First-principles data

La₃P₂S (space group Immm, orthorhombic) by AM05 -> mean atomic volume 26 Å^3/atom
SiSn (space group P63mc) by DFT (LDA) -> mean atomic volume 26 Å^3/atom
BeLiP (space group P4/nmm, tetragonal), under uniaxial strain of +0.75% in the [001] direction by mBJ -> hole effective mass m_h* harmonically averaged over directions 0.408 mₑ
AsClI₂Mg₃ (space group Pm, monoclinic) by DFT (LDA) -> formation energy from the elements -1.2 eV/atom
As₂Ga₄PSb (space group P4̄2m, tetragonal) by DFT (r2SCAN) -> mean atomic volume 24 Å^3/atom
BaSn2 (space group P-3m1) by hybrid DFT (HSE06) -> wavenumber of the lowest-lying optical phonon at the Brillouin zone centre (negative if imaginary) 85.22 cm^-1
AsB₄P₂Sb (space group P3m1, trigonal) by GFN1-xTB (tight binding) -> G_H 117.3 GPa, Young's modulus (Voigt–Reuss–Hill average) 279.8 GPa, c11 328.1 GPa, c12 73.06 GPa, c13 45.41 GPa, c33 379.5 GPa
MgSb₂Si (space group Pna2₁, orthorhombic) by DFT-PBEsol -> formation energy from the elements 0.0 eV/atom